First-principles data

Calculations on BaSrCu2Si2 [No. 164] (wavelength: 633, thickness: 10) with r2SCAN, from the optical spectrum yield a Drude plasma frequency of 4.62 eV.